{"formula": "Mo(110) on LaScO3(100) (orthorhombic perovskite structure)", "xc": "r2SCAN+rVV10", "remark": "this method failed a lab check: a work of adhesion's change between two substrates", "W_sep [J/m²]": 1.98, "W_adh (upper limit 2 × metal surface energy) [J/m²]": 1.98, "wetting angle [degrees]": 114}
{"formula": "film of FeSe2(010) (Pnnm) on CaPdF6(11-20) (R-3)", "xc": "r2SCAN+rVV10", "W_sep [J/m²]": 1.52, "shortest nearest-neighbour distance across the interface [Å]": 1.89, "interface dipole [eV]": -2.23}
{"formula": "film of Ni2Si(001) (Pnma) on V3B2(110) (P4/mbm)", "xc": "r2SCAN+rVV10", "W_sep [J/m²]": 4.99, "shortest nearest-neighbour distance across the interface [Å]": 2.32, "contact potential difference [eV]": -0.199}
{"formula": "amorphous AlLuO3/GaN interface", "xc": "r2SCAN with hybrid band edges", "remark": "a learned potential made the glass; this method failed a lab check: barrier for electrons", "conduction band lineup (AlLuO3 measured from GaN) [eV]": 1.91}